Computed values

Task: estimate the DFT (r2SCAN) result for Ba4AuIn2 (space group I4/mmm).
Answer: V_zz(Ba) 2.79 ×10²¹ V/m², asymmetry parameter η of the Ba EFG tensor 0.34, abs(C_Q) for Ba 15.9 MHz, highest nuclear quadrupole resonance frequency of barium 8.11 MHz, V_zz(In) -15.7 ×10²¹ V/m² and asymmetry parameter η of the In EFG tensor 0.00

Q: What does DFT (r2SCAN) give for NbFeAl (space group P-62m)?
A: The V_zz(Nb) is -4.88 ×10²¹ V/m², the asymmetry parameter η of the Nb EFG tensor is 0.40, the abs(C_Q) for Nb is 37.8 MHz, the highest nuclear quadrupole resonance frequency of niobium is 6.21 MHz, the V_zz(Al) is 1.56 ×10²¹ V/m² and the asymmetry parameter η of the Al EFG tensor is 0.47.

Task: estimate the r2SCAN+rVV10 result for AgAsSe3F6 (space group C2/m).
Answer: V_zz(As) -0.96 ×10²¹ V/m², asymmetry parameter η of the As EFG tensor 0.32, abs(C_Q) for As 7.25 MHz and highest nuclear quadrupole resonance frequency of arsenic 3.69 MHz

Task: estimate the r2SCAN+rVV10 result for RbLi2Sb (space group Pmmn).
Answer: V_zz(Rb) -2.08 ×10²¹ V/m², asymmetry parameter η of the Rb EFG tensor 0.67, abs(C_Q) for Rb 6.72 MHz, highest nuclear quadrupole resonance frequency of rubidium 3.60 MHz, V_zz(Li) 0.26 ×10²¹ V/m² and asymmetry parameter η of the Li EFG tensor 0.00

Q: What does r2SCAN+U give for ZnScVO4 (space group C2/m)?
A: The V_zz(Zn) is -1.12 ×10²¹ V/m², the asymmetry parameter η of the Zn EFG tensor is 0.07, the abs(C_Q) for Zn is 3.29 MHz, the highest nuclear quadrupole resonance frequency of zinc is 0.986 MHz, the V_zz(V) is -7.40 ×10²¹ V/m² and the asymmetry parameter η of the V EFG tensor is 0.65.

Q: What does r2SCAN+rVV10 give for In(SeH)Se (space group Cc)?
A: The V_zz(In) is -10.3 ×10²¹ V/m², the asymmetry parameter η of the In EFG tensor is 0.13, the abs(C_Q) for In is 193 MHz, the highest nuclear quadrupole resonance frequency of indium is 32.1 MHz, the V_zz(H) is 1.54 ×10²¹ V/m² and the asymmetry parameter η of the H EFG tensor is 0.12.

Task: estimate the DFT (r2SCAN) result for Ca3NiIn3Ge2 (space group P-62m).
Answer: V_zz(Ca) -0.92 ×10²¹ V/m², asymmetry parameter η of the Ca EFG tensor 0.01, abs(C_Q) for Ca 0.905 MHz, highest nuclear quadrupole resonance frequency of calcium 0.194 MHz, V_zz(Ni) 4.91 ×10²¹ V/m² and asymmetry parameter η of the Ni EFG tensor 0.00

Task: estimate the r2SCAN+rVV10 result for ThNAt (space group P4/nmm).
Answer: V_zz(Th) 35.8 ×10²¹ V/m², asymmetry parameter η of the Th EFG tensor 0.00, abs(C_Q) for Th 2696 MHz, highest nuclear quadrupole resonance frequency of thorium 809 MHz, V_zz(N) 0.69 ×10²¹ V/m² and asymmetry parameter η of the N EFG tensor 0.00

Task: estimate the DFT (r2SCAN) result for Co2PdPtSi2 (space group P4mm).
Answer: V_zz(Co) 1.24 ×10²¹ V/m², asymmetry parameter η of the Co EFG tensor 0.38, abs(C_Q) for Co 12.6 MHz, highest nuclear quadrupole resonance frequency of cobalt 2.66 MHz, V_zz(Pd) -5.00 ×10²¹ V/m² and asymmetry parameter η of the Pd EFG tensor 0.00

Task: estimate the DFT (r2SCAN) result for LaCuP2 (space group P4/nmm).
Answer: V_zz(La) -2.23 ×10²¹ V/m², asymmetry parameter η of the La EFG tensor 0.00, abs(C_Q) for La 11.1 MHz, highest nuclear quadrupole resonance frequency of lanthanum 2.38 MHz, V_zz(Cu) 0.87 ×10²¹ V/m² and asymmetry parameter η of the Cu EFG tensor 0.00

Q: What does DFT (r2SCAN) give for BaNiN3 (space group C2/m)?
A: The V_zz(Ba) is -6.69 ×10²¹ V/m², the asymmetry parameter η of the Ba EFG tensor is 0.19, the abs(C_Q) for Ba is 38.2 MHz, the highest nuclear quadrupole resonance frequency of barium is 19.2 MHz, the V_zz(Ni) is 6.76 ×10²¹ V/m² and the asymmetry parameter η of the Ni EFG tensor is 0.46.

Q: What does DFT (r2SCAN) give for PdCu5Au6 (space group Immm)?
A: The V_zz(Pd) is -2.23 ×10²¹ V/m², the asymmetry parameter η of the Pd EFG tensor is 0.37, the abs(C_Q) for Pd is 35.6 MHz and the highest nuclear quadrupole resonance frequency of palladium is 10.4 MHz.

Q: What does DFT (r2SCAN) give for Sr2Zn2Ga3 (space group C2/m)?
A: The V_zz(Sr) is -2.15 ×10²¹ V/m², the asymmetry parameter η of the Sr EFG tensor is 0.81, the abs(C_Q) for Sr is 15.9 MHz, the highest nuclear quadrupole resonance frequency of strontium is 2.50 MHz, the V_zz(Zn) is 4.45 ×10²¹ V/m² and the asymmetry parameter η of the Zn EFG tensor is 0.92.

Task: estimate the DFT (r2SCAN) result for Na3BiV2O8 (space group P21/c).
Answer: V_zz(Bi) 8.77 ×10²¹ V/m², asymmetry parameter η of the Bi EFG tensor 0.09, abs(C_Q) for Bi 89.4 MHz, highest nuclear quadrupole resonance frequency of bismuth 14.9 MHz, V_zz(V) 0.86 ×10²¹ V/m² and asymmetry parameter η of the V EFG tensor 0.78

Task: estimate the DFT (r2SCAN) result for ScFe2GaC (space group Cmcm).
Answer: V_zz(Sc) 2.38 ×10²¹ V/m², asymmetry parameter η of the Sc EFG tensor 0.16, abs(C_Q) for Sc 12.7 MHz, highest nuclear quadrupole resonance frequency of scandium 2.71 MHz, V_zz(Fe) -4.14 ×10²¹ V/m² and asymmetry parameter η of the Fe EFG tensor 0.82

Task: estimate the DFT (r2SCAN) result for VMo2B2 (space group Cmmm).
Answer: V_zz(V) -0.71 ×10²¹ V/m², asymmetry parameter η of the V EFG tensor 0.41, abs(C_Q) for V 0.888 MHz, highest nuclear quadrupole resonance frequency of vanadium 0.187 MHz, V_zz(Mo) 1.54 ×10²¹ V/m² and asymmetry parameter η of the Mo EFG tensor 0.31

Q: What does DFT (r2SCAN) give for CaB6 (space group Pm-3m)?
A: The V_zz(Ca) is 0.00 ×10²¹ V/m², the V_zz(B) is -1.24 ×10²¹ V/m², the asymmetry parameter η of the B EFG tensor is 0.00, the abs(C_Q) for B is 1.21 MHz and the highest nuclear quadrupole resonance frequency of boron is 0.607 MHz.

Q: What does r2SCAN+U give for Tl3NiMn2Cl9 (space group P-3m1)?
A: The V_zz(Ni) is -0.009 ×10²¹ V/m², the asymmetry parameter η of the Ni EFG tensor is 0.00, the abs(C_Q) for Ni is 0.034 MHz, the highest nuclear quadrupole resonance frequency of nickel is 0.017 MHz, the V_zz(Mn) is -0.064 ×10²¹ V/m² and the asymmetry parameter η of the Mn EFG tensor is 0.00.

Q: What does DFT (r2SCAN) give for Na3Ga3Te2O12 (space group Ia-3d)?
A: The V_zz(Na) is 0.53 ×10²¹ V/m², the asymmetry parameter η of the Na EFG tensor is 0.67, the abs(C_Q) for Na is 1.34 MHz, the highest nuclear quadrupole resonance frequency of sodium is 0.721 MHz, the V_zz(Ga) is -2.42 ×10²¹ V/m² and the asymmetry parameter η of the Ga EFG tensor is 0.00.

Q: What does r2SCAN+rVV10 give for CdAs2 (space group Pna21)?
A: The V_zz(Cd) is -4.79 ×10²¹ V/m² and the asymmetry parameter η of the Cd EFG tensor is 0.91.

Task: estimate the r2SCAN+U result for Li4MnTaO6 (space group C2).
Answer: V_zz(Mn) 5.92 ×10²¹ V/m², asymmetry parameter η of the Mn EFG tensor 0.11, abs(C_Q) for Mn 47.2 MHz, highest nuclear quadrupole resonance frequency of manganese 14.1 MHz, V_zz(Ta) -14.7 ×10²¹ V/m² and asymmetry parameter η of the Ta EFG tensor 0.11

Q: What does DFT (r2SCAN) give for Co6Si2B (space group P-62m)?
A: The V_zz(Si) is 3.09 ×10²¹ V/m², the asymmetry parameter η of the Si EFG tensor is 0.51, the V_zz(B) is -0.25 ×10²¹ V/m², the asymmetry parameter η of the B EFG tensor is 0.52, the abs(C_Q) for B is 0.243 MHz and the highest nuclear quadrupole resonance frequency of boron is 0.127 MHz.

Q: What does DFT (r2SCAN) give for Ra2CePdO6 (space group Fm-3m)?
A: The V_zz(Ra) is 0.00 ×10²¹ V/m², the V_zz(Ce) is 0.00 ×10²¹ V/m², the V_zz(Pd) is 0.00 ×10²¹ V/m², the V_zz(O) is 10.9 ×10²¹ V/m², the asymmetry parameter η of the O EFG tensor is 0.00 and the abs(C_Q) for O is 6.77 MHz.

Task: estimate the DFT (r2SCAN) result for YPd2Zn (space group Pmmn).
Answer: V_zz(Zn) -4.32 ×10²¹ V/m², asymmetry parameter η of the Zn EFG tensor 0.18, abs(C_Q) for Zn 12.8 MHz and highest nuclear quadrupole resonance frequency of zinc 3.80 MHz

Q: What does r2SCAN+rVV10 give for Tl3PbBr5 (space group P41)?
A: The V_zz(Pb) is 7.25 ×10²¹ V/m² and the asymmetry parameter η of the Pb EFG tensor is 0.34.

Task: estimate the DFT (r2SCAN) result for CaGd2O4 (space group Pnma).
Answer: V_zz(Ca) 2.13 ×10²¹ V/m², asymmetry parameter η of the Ca EFG tensor 0.06, abs(C_Q) for Ca 2.10 MHz and highest nuclear quadrupole resonance frequency of calcium 0.451 MHz

Q: What does DFT (r2SCAN) give for CoNi14Cu (space group Amm2)?
A: The V_zz(Co) is -1.61 ×10²¹ V/m², the asymmetry parameter η of the Co EFG tensor is 0.36, the abs(C_Q) for Co is 16.3 MHz, the highest nuclear quadrupole resonance frequency of cobalt is 3.45 MHz, the V_zz(Cu) is 1.23 ×10²¹ V/m² and the asymmetry parameter η of the Cu EFG tensor is 0.59.

Q: What does r2SCAN+rVV10 give for RbAg2TaCl8 (space group P-1)?
A: The V_zz(Rb) is -5.39 ×10²¹ V/m², the asymmetry parameter η of the Rb EFG tensor is 0.54, the abs(C_Q) for Rb is 17.4 MHz, the highest nuclear quadrupole resonance frequency of rubidium is 9.12 MHz, the V_zz(Ag) is 11.0 ×10²¹ V/m² and the asymmetry parameter η of the Ag EFG tensor is 0.28.

Task: estimate the r2SCAN+rVV10 result for CsYSnI6 (space group P312).
Answer: V_zz(Sn) -0.78 ×10²¹ V/m², asymmetry parameter η of the Sn EFG tensor 0.00, V_zz(I) -17.3 ×10²¹ V/m², asymmetry parameter η of the I EFG tensor 0.59, abs(C_Q) for I 287 MHz and highest nuclear quadrupole resonance frequency of iodine 81.2 MHz

Task: estimate the DFT (r2SCAN) result for ScMo2O7F (space group P2/c).
Answer: V_zz(Sc) -1.06 ×10²¹ V/m², asymmetry parameter η of the Sc EFG tensor 0.85, abs(C_Q) for Sc 5.65 MHz, highest nuclear quadrupole resonance frequency of scandium 1.12 MHz, V_zz(Mo) -10.3 ×10²¹ V/m² and asymmetry parameter η of the Mo EFG tensor 0.75

Q: What does r2SCAN+rVV10 give for Y4SnSbN (space group Cmcm)?
A: The V_zz(N) is 4.14 ×10²¹ V/m², the asymmetry parameter η of the N EFG tensor is 0.00, the abs(C_Q) for N is 2.04 MHz and the highest nuclear quadrupole resonance frequency of nitrogen is 1.54 MHz.

Q: What does DFT (r2SCAN) give for Pd4Cu3Ag (space group P4/mmm)?
A: The V_zz(Pd) is -0.82 ×10²¹ V/m², the asymmetry parameter η of the Pd EFG tensor is 0.23, the abs(C_Q) for Pd is 13.0 MHz, the highest nuclear quadrupole resonance frequency of palladium is 3.87 MHz, the V_zz(Ag) is -0.18 ×10²¹ V/m² and the asymmetry parameter η of the Ag EFG tensor is 0.00.